{"formula": "zinc-blende silicon carbide", "case": "Cu at the Si position, 3C polytype, charge -1, spin 1, about C3v symmetry, nucleus: Si with 4 C at 1.84 to 1.90 Å, 3.13 Å from the atom with the most spin, mean of 3 alike", "xc": "hybrid DFT (HSE06)", "remark": "the isotropic part lacks core polarization", "isotropic ²⁹Si hyperfine coupling a [MHz]": 9.54, "axial ²⁹Si hyperfine coupling b (A∥ = a + 2b) [MHz]": 0.22}
{"formula": "diamond cubic silicon", "case": "Mn-Au pair (Mnᵢ–Au_Si), charge 0, spin 2, about Cs symmetry, nucleus: Si with 3 Si at 2.33 to 2.38 Å, 1 Au at 2.44 Å and 1 Mn at 2.77 Å, 2.77 Å from the atom with the most spin", "xc": "DD-PBE0 on HSE06 geometries", "remark": "sensitive to the k-mesh; the isotropic part lacks core polarization", "isotropic ²⁹Si hyperfine coupling a [MHz]": -10.6, "axial ²⁹Si hyperfine coupling b (A∥ = a + 2b) [MHz]": -2.47}